SrCaZn2Te2O10 in C2 by HSE → avg. distance from Ca to its 7 NNs 2.483 Å, avg. distance from Sr to its 7 NNs 2.582 Å
monocalcium aluminate (CaAl2O4) in P21/m by r²SCAN → avg. distance from Ca to its 7 NNs 2.426 Å